gaseous Hf(O)H (name: hydridooxohafnium) was studied in ωB97M-V//ωB97X-D3(BJ), where its contribution of hafnium 6s atomic orbitals to the molecular orbital that loses an electron on vertical ionization equals 53 %, its contribution of hafnium 5d atomic orbitals to the molecular orbital that loses an electron on vertical ionization equals 29 %, its contribution of hydrogen 1s atomic orbitals to the molecular orbital that loses an electron on vertical ionization equals 5 %, its fraction of the vertically ionized orbital outside the occupied free-atom shells equals 11 % and its root-mean-square radius of the orbital emptied on vertical ionisation equals 1.8 Å.
Within ωB97M-V//ωB97X-D3(BJ), gaseous HfHF (name: fluorohydridohafnium) (remark: spin-contaminated) is found to have a contribution of hafnium 6s atomic orbitals to the molecular orbital that loses an electron on vertical ionization of 53 %, a contribution of hafnium 5d atomic orbitals to the molecular orbital that loses an electron on vertical ionization of 35 %, a fraction of the vertically ionized orbital outside the occupied free-atom shells of 8 % and a root-mean-square radius of the orbital emptied on vertical ionisation of 1.7 Å.
Within ωB97M-V//ωB97X-D3(BJ), gaseous HfEtCl (name: chloro(ethyl)hafnium) (remark: the spin-orbit correction may lower a closed shell slightly too much) is found to have a contribution of hafnium 6s atomic orbitals to the molecular orbital that loses an electron on vertical ionization of 55 %, a contribution of hafnium 5d atomic orbitals to the molecular orbital that loses an electron on vertical ionization of 36 %, a fraction of the vertically ionized orbital outside the occupied free-atom shells of 5 % and a root-mean-square radius of the orbital emptied on vertical ionisation of 1.8 Å.
Within ωB97M-V//ωB97X-D3(BJ), gaseous Hf(NH2)2 (name: diamidohafnium) (remark: the spin-orbit correction may lower a closed shell slightly too much) is found to have a contribution of hafnium 6s atomic orbitals to the molecular orbital that loses an electron on vertical ionization of 63 %, a contribution of hafnium 5d atomic orbitals to the molecular orbital that loses an electron on vertical ionization of 28 %, a fraction of the vertically ionized orbital outside the occupied free-atom shells of 5 % and a root-mean-square radius of the orbital emptied on vertical ionisation of 1.9 Å.
Within ωB97M-V//ωB97X-D3(BJ), gaseous HfOI (name: iodooxohafnium) is found to have a contribution of hafnium 6s atomic orbitals to the molecular orbital that loses an electron on vertical ionization of 59 %, a contribution of hafnium 5d atomic orbitals to the molecular orbital that loses an electron on vertical ionization of 25 %, a contribution of iodine 5p atomic orbitals to the molecular orbital that loses an electron on vertical ionization of 4 %, a fraction of the vertically ionized orbital outside the occupied free-atom shells of 10 % and a root-mean-square radius of the orbital emptied on vertical ionisation of 1.9 Å.